Computed values

When the (010) surface plane of ordered Na$_{0.5}$Li$_{0.5}$SbSe$_{2}$ (Cm, monoclinic) (film 14.3 angstroms in thickness) is calculated with GGA-PBEsol, the mean distance to the closest neighbouring atom is 2.627 angstrom, the separation of the film's two opposite outermost atomic planes is 11.99 angstrom and the minimum distance between any two atoms is 2.496 angstrom.